Calculated properties

With r²SCAN, we obtain for YAgSTe in P21 a hole effective mass (harmonic mean over directions) of 0.481 m0, a Hill shear modulus of 26.24 GPa, a VRH Young's modulus of 68.13 GPa, an isotropic Poisson ratio (VRH) of 0.298, a polycrystalline longitudinal elastic wave velocity v_l of 3.985 km/s and an aggregate shear-wave velocity V_S of 2.136 km/s.
With mTASK, we obtain for PdGeSe3 in C2/m a hole effective mass (harmonic mean over directions) of 1.199 m0 and a median energy of optical transitions of 4.615 eV.
With PBEsol, we obtain for MgZn2S2Se in Imm2 a hole effective mass (harmonic mean over directions) of 0.445 m0, a Hill shear modulus of 24.90 GPa, a VRH Young's modulus of 66.40 GPa, an isotropic Poisson ratio (VRH) of 0.333 and a polycrystalline longitudinal elastic wave velocity v_l of 5.073 km/s.
With HSE06, we obtain for Cd2SPo in I-42d a hole effective mass (harmonic mean over directions) of 0.174 m0.
Calculations on Al3PAsSb in C2221 with r²SCAN+D3(BJ) yield a hole effective mass (harmonic mean over directions) of 0.331 m0.
Calculations on Y3As2PO12 in C222 with r²SCAN (remark: doubtful) yield a hole effective mass (harmonic mean over directions) of 5.798 m0.
With PBEsol, we obtain for KCl2F in P4/mmm (remark: doubtful) a hole effective mass (harmonic mean over directions) of 2.066 m0.
Calculations on Sr2Sc2O5 in C2/m with BLYP yield a hole effective mass (harmonic mean over directions) of 1.462 m0.
With rVV10, we obtain for a sheet of FeC6Sn2N6 in P-3 (1 layer thick) a hole effective mass (harmonic mean over directions) of 2.879 m0.
Calculations on Re2SSeTe2 in P-1 with mBEEF yield a hole effective mass (harmonic mean over directions) of 0.619 m0.
Calculations on Ba2MgP2 in Cmc21 with r²SCAN yield a hole effective mass (harmonic mean over directions) of 0.568 m0.
With HSE06, we obtain for LaYNb2O8 in I-4 (remark: doubtful) a hole effective mass (harmonic mean over directions) of 1.855 m0.
With optB88-vdW, we obtain for Sn4GeSSe9 in Cm a hole effective mass (harmonic mean over directions) of 0.407 m0.
Calculations on Sr2AsBr in I41/amd with GLLB-SC yield a hole effective mass (harmonic mean over directions) of 0.839 m0.
Calculations on W3Mo2S6Se4 in Cm with r²SCAN+D3(BJ) yield a hole effective mass (harmonic mean over directions) of 0.764 m0.
Calculations on ZrSn2PtSe8 in C2 with BEEF-vdW yield a hole effective mass (harmonic mean over directions) of 0.423 m0.
With N12, we obtain for Cs3RbPd2H4 in Amm2 (remark: doubtful) a hole effective mass (harmonic mean over directions) of 3.395 m0.
Calculations on RaFAt in P4/nmm with r²SCAN (remark: doubtful) yield a hole effective mass (harmonic mean over directions) of 0.792 m0.
Calculations on beta-Si3N4 in P63/m with HSE06 yield a hole effective mass (harmonic mean over directions) of 0.958 m0.
With PBEsol, we obtain for K3In2Br5 in I4/mmm a hole effective mass (harmonic mean over directions) of 0.377 m0, a Hill shear modulus of 7.36 GPa, a VRH Young's modulus of 19.38 GPa, a c11 of 27.42 GPa and a c12 of 19.33 GPa.
Calculations on NiC4N2H8O4 in C2/m with optPBE-vdW yield a hole effective mass (harmonic mean over directions) of 1.529 m0 and a max. atomic spin moment m_s of 1.560 μB.
Calculations on Li2ZnSiSeSTe2 in P1 with HSE06 (remark: doubtful) yield a hole effective mass (harmonic mean over directions) of 0.829 m0.
Calculations on a sheet of As2OS2 in P1 (2 ML) with r²SCAN+rVV10 yield a hole effective mass (harmonic mean over directions) of 1.780 m0.
With r²SCAN+rVV10, we obtain for Ti3Fe5RuSi3 in Imm2 a hole effective mass (harmonic mean over directions) of 0.434 m0 and a mixing energy relative to TiFe2Si and TiRu2Si in the Fm-3m structure of 22.20 meV per atom.
With r²SCAN, we obtain for K2HgSeTe in P21/m a hole effective mass (harmonic mean over directions) of 0.386 m0.
With PBEsol, we obtain for Ca6HfO8 in Fm-3m a hole effective mass (harmonic mean over directions) of 1.266 m0, a Hill shear modulus of 72.94 GPa, a VRH Young's modulus of 178.8 GPa, a c11 of 205.2 GPa, a c12 of 60.15 GPa and a c44 of 73.23 GPa.
Calculations on a sheet of MnS2O6F2 in P-3 (3 ML) with r²SCAN+D3(BJ) (remark: doubtful) yield a hole effective mass (harmonic mean over directions) of 4.891 m0.
Calculations on MgZnSiO4 in Cm with LAK yield a hole effective mass (harmonic mean over directions) of 3.149 m0.
With rVV10, we obtain for a sheet of SbBO3 in P-1 (2 layers) a hole effective mass (harmonic mean over directions) of 1.048 m0.
Calculations on Ge5Si in P21 with PBEsol yield a hole effective mass (harmonic mean over directions) of 0.235 m0, a Hill shear modulus of 49.80 GPa, a VRH Young's modulus of 118.3 GPa, an isotropic Poisson ratio (VRH) of 0.188 and an estimated Vickers hardness (empirical correlation) of 7.520 GPa.
Calculations on Cd4HgS2Se3 in R3m with BLYP (remark: doubtful: the gap is so narrow that the bands may be inverted) yield a hole effective mass (harmonic mean over directions) of 0.126 m0.
Calculations on PdTl2Br5Cl in I4mm with mTASK (remark: doubtful) yield a hole effective mass (harmonic mean over directions) of 1.338 m0.